Calculated properties

We ran hybrid DFT (HSE06) on the (100) face of Nb4 Ti1 (C2/m, #12) (thickness t = 13.4 Å) and found that its calculated band gap is 0.0 eV. When Ca2 N2 Rh2 Si1 Sn1 (P21/m, #11) is calculated with HSE03, the calculated band gap is 0.0 eV. When a two-dimensional crystal of Al2 Br3 P3 Si2 (P31m, #157) (1-layer-thick film) is calculated with r²SCAN+D3(BJ), the calculated band gap is 2.9 eV. When the (100) surface of HfCu4Zn4 (I4/mmm) (8.4 Å film) is calculated with rev-vdW-DF2, the calculated band gap is 0.0 eV. We ran HSE12s on Fr1 Na2 P1 (Pmmn, #59) and found that its calculated band gap is 0.6 eV. When the (100) surface of RbKMgH4 (I4mm) (8.1 Å film) is calculated with DFT (r2SCAN), the calculated band gap is 3.2 eV. When a two-dimensional crystal of In2 S1 Se1 (Pmn21, #31) (2 layers thick) is calculated with rVV10, the calculated band gap is 0.9 eV. When the (010) surface of In2Al (Fddd) (7.2 Å film) is calculated with hybrid DFT (HSE06), the calculated band gap is 0.0 eV. When the (100) face of Fe3 Ni2 (Pmna, #53) (thickness t = 8.0 Å) is calculated with hybrid DFT (HSE06), the calculated band gap is 0.0 eV. When the (001) face of Pb2 S3 Sn1 (Immm, #71) (thickness t = 12.4 Å) is calculated with hybrid DFT (HSE06), the calculated band gap is 1.3 eV. When Al1 Ga1 Ge2 O7 (Cc, #9) is calculated with hybrid DFT (HSE06), the calculated band gap is 5.1 eV. When Bi1 Cu8 In6 Sb3 Sn6 (Pm, #6) is calculated with DFT (r2SCAN), the calculated band gap is 0.0 eV. We ran DFT-PBEsol on the (101) surface of Ca4AuZn (P4/mmm) (10.5 Å film) and found that its calculated band gap is 0.0 eV. When the (100) face of Cd2 Se1 Te1 (Pmn21, #31) (thickness t = 8.9 Å) is calculated with HSE06@PBE, the calculated band gap is 2.1 eV. When Ag1 Cu2 Ni3 Sn2 (Pm, #6) is calculated with hybrid DFT (HSE06), the calculated band gap is 0.0 eV. When the (001) face of N3 Y1 Zr2 (I4/mmm, #139) (thickness t = 13.9 Å) is calculated with DFT (LDA), the calculated band gap is 0.0 eV.